Calculated properties

crystal  case  functional  remark  desorption energy of the etch product [eV]
(101̄4) surface of NiCl₂  reaction Ni(hfac)2* → Ni vacancy + Ni(hfac)2(g) at a top Ni atom (originally bonded to 5 Cl), surface unit cell of 1.44 nm²  rev-vdW-DF2//r2SCAN+rVV10  not checked against measurements; a structure isn't fully relaxed; another spin state is close in energy; crowded by its periodic images  0.84
(110) surface of ZnF₂  reaction Zn(hfac)* + F* → Zn vacancy + ZnF(hfac)(g) at a top Zn atom (originally bonded to 5 F), surface unit cell of 1.65 nm²  ωB97M-V//r2SCAN+rVV10  not checked against measurements  3.90
F-terminated bixbyite Y₂O₃(111) (3.1 F nm⁻²)  reaction YCl2* + F* → Y vacancy + YFCl2(g) at a top Y atom (originally bonded to 3 O and 3 F), surface unit cell of 1.94 nm²  HSE06-D3(BJ)//r2SCAN+rVV10  not checked against measurements; a state may be metastable  8.76
MnCl2(10-14)  reaction Mn(hfac)* + Cl* → Mn vacancy + MnCl(hfac)(g) at a top Mn atom (originally bonded to 5 Cl), 1.58 nm² cell  rev-vdW-DF2//r2SCAN+rVV10  not checked against measurements  1.82
hexacoordinate site on the (100) face of ScF₃  reaction Sc(acac)* + 2 F* → Sc vacancy + ScF2(acac)(g) at a top Sc atom (originally bonded to 6 F), surface unit cell of 1.62 nm²  ωB97M-V//r2SCAN+rVV10  not checked against measurements; includes a rearrangement of the surface; the vacancy's form may be peculiar to r2SCAN+rVV10  4.62
(101̄4) surface of MgCl₂  reaction Mg(CO)* + 2 Cl* → Mg vacancy + MgCl2(CO)(g) at a top Mg atom (originally bonded to 5 Cl), surface unit cell of 1.56 nm²  rev-vdW-DF2//r2SCAN+rVV10  not checked against measurements  3.03
fivefold-coordinated site on the α-AlF₃ (011̄2) surface  reaction Al(NH3)* + 3 F* → Al vacancy + AlF3(NH3)(g) at a top Al atom (originally bonded to 5 F), surface unit cell of 1.92 nm²  ωB97M-V//r2SCAN+rVV10  not checked against measurements  6.09
β-ZrF₄(100) carrying one extra ZrF₄ formula unit  reaction Zr(OCH3)* + 3 F* → ZrF3(OCH3)(g) at the added Zr atom (originally bonded to 6 F), surface unit cell of 1.54 nm²  RPBE//r2SCAN+rVV10  not checked against measurements; a state may be metastable  -0.27
β-ZrF4(100)  reaction Zr(acac)2* + 2 F* → Zr vacancy + ZrF2(acac)2(g) at a top Zr atom (originally bonded to 6 F), 1.54 nm² cell  ωB97M-V//r2SCAN+rVV10  not checked against measurements; crowded by its periodic images  4.59
F-terminated m-ZrO₂(1̄11) (18.0 F nm⁻²)  reaction Zr(CH3)3* + F* → Zr vacancy + ZrF(CH3)3(g) at a top Zr atom (originally bonded to already come out onto the surface, 6.4 Å from its site, and has 6 F), rebuilt surface geometry, in-plane cell area 1.33 nm²  RPBE//r2SCAN+rVV10  not checked against measurements; the surface has many rebuilt forms, and lower ones may exist; the surface is metastable, as it has a lower form  0.38
fluorinated (101̄0)-oriented wurtzite ZnO, fluorine areal density 11.9×10¹⁴ cm⁻²  reaction Zn(acac)* + F* → Zn vacancy + ZnF(acac)(g) at a top Zn atom (originally bonded to 4 F and 1 O), surface unit cell of 1.34 nm²  rev-vdW-DF2//r2SCAN+rVV10  not checked against measurements; the surface is metastable, as it has a lower form  2.31
fluorinated α-phase Al₂O₃(0001) with 15.3 F per square nanometre  reaction Al(hfac)3* → Al vacancy + Al(hfac)3(g) at a top Al atom (originally bonded to 3 O and 3 F), surface unit cell of 1.37 nm²  rev-vdW-DF2//r2SCAN+rVV10  not checked against measurements  0.82
GaF3(01-12) at its fivefold site  reaction GaI2* + F* → Ga vacancy + GaFI2(g) at a top Ga atom (originally bonded to 5 F), 2.01 nm² cell  rev-vdW-DF2//r2SCAN+rVV10  not checked against measurements; a state may be metastable  2.87
fluorinated β-Ga2O3(010), with 11.6 F per nm²  reaction Ga(acac)3* → Ga vacancy + Ga(acac)3(g) at a top Ga atom (originally bonded to 3 F and 2 O), 1.37 nm² cell  rev-vdW-DF2//r2SCAN+rVV10  not checked against measurements; a state may be metastable; crowded by its periodic images; the surface is metastable, as it has a lower form  3.27
F-terminated m-ZrO₂(1̄11) (18.0 F nm⁻²)  reaction Zr(TMEDA)* + 4 F* → Zr vacancy + ZrF4(TMEDA)(g) (TMEDA = tetramethylethylenediamine) at a top Zr atom (originally bonded to already come out onto the surface, 6.4 Å from its site, and has 6 F), rebuilt surface geometry, in-plane cell area 1.33 nm²  rev-vdW-DF2//r2SCAN+rVV10  not checked against measurements; the surface has many rebuilt forms, and lower ones may exist; the surface is metastable, as it has a lower form  2.42
(111) surface of CaF₂  reaction CaBr* + F* → Ca vacancy + CaFBr(g) at a top Ca atom (originally bonded to 7 F), surface unit cell of 1.52 nm²  ωB97M-V//r2SCAN+rVV10  not checked against measurements  6.51
amorphous HfO2 with 6.7 F per nm²  reaction Hf(CH3)2* + 2 F* → Hf vacancy + HfF2(CH3)2(g) at a top Hf atom (originally bonded to 5 F and 1 O), 1.19 nm² cell  rev-vdW-DF2//r2SCAN+rVV10  not checked against measurements; a state may be metastable; one patch of a glass that a learned potential made; the surface is metastable, as it has a lower form  3.06
(110) surface of MgF₂  reaction Mg(NH3)2* + 2 F* → Mg vacancy + MgF2(NH3)2(g) at a top Mg atom (originally bonded to 5 F), surface unit cell of 1.58 nm²  HSE06-D3(BJ)//r2SCAN+rVV10  not checked against measurements; a state may be metastable  5.11
(011̄2) surface of InF₃  reaction InI3* → In vacancy + InI3(g) at a top In atom (originally bonded to 6 F), surface unit cell of 1.17 nm²  rev-vdW-DF2//r2SCAN+rVV10  not checked against measurements; a state may be metastable  2.16
(010) surface of YF₃  reaction Y(NMe2)3* → Y vacancy + Y(NMe2)3(g) at a top Y atom (originally bonded to 8 F), surface unit cell of 1.66 nm²  ωB97M-V//r2SCAN+rVV10  not checked against measurements; a state may be metastable  4.71
(100)-oriented NiO with a clean surface  reaction Ni(acnac)2* + 2 H* (on O) → Ni vacancy holding 2 H + Ni(acnac)2(g) (acnac = 4-iminopent-2-en-2-olate) at a top Ni atom (originally bonded to 5 O), surface unit cell of 1.38 nm²  rev-vdW-DF2//r2SCAN+rVV10  not checked against measurements; its electronic state is in doubt  1.54
(100) surface of HfF₄  reaction Hf(CH3COO)* + 3 F* → Hf vacancy + HfF3(CH3COO)(g) at a top Hf atom (originally bonded to 6 F), surface unit cell of 1.52 nm²  r2SCAN+rVV10  not checked against measurements  4.52